Computed values

According to DFT (r2SCAN), Mn3Pd [Pm-3n] has an elastic shear modulus of 59 GPa and a tensile modulus of 149 GPa.
According to DFT (r2SCAN), Ca2 Fe2 O7 [Fd-3m] has an elastic shear modulus of 99 GPa and a tensile modulus of 247 GPa.
At the r²SCAN+U level, Fe1 Ga1 Ni1 O5 Zn1 [P-1] shows an elastic shear modulus of 80 GPa and a tensile modulus of 208 GPa.
According to DFT (r2SCAN), Fe2 Li2 O9 Os2 [P-3c1] has an elastic shear modulus of 77 GPa and a tensile modulus of 200 GPa.
According to r²SCAN+U, O4 Tc1 Ti1 [I41md] has an elastic shear modulus of 102 GPa and a tensile modulus of 268 GPa.
At the r²SCAN+rVV10 level, SrIn2Ge2As2 [R-3m] shows an elastic shear modulus of 38 GPa and a tensile modulus of 93 GPa.
At the DFT (r2SCAN) level, Co4 Eu2 Ge1 P3 [P4mm] shows an elastic shear modulus of 63 GPa and a tensile modulus of 150 GPa.
According to r²SCAN+rVV10, As1 Li1 Mn1 [P4/nmm] has an elastic shear modulus of 33 GPa and a tensile modulus of 78 GPa.